DFT results

Within HSEsol, Ir2Sb2TeS [P21] (remark: doubtful: it includes the strain energy of another functional's geometry) is found to have a mixing enthalpy with respect to P213 IrSbTe and P213 IrSbS of 73.31 meV atom⁻¹.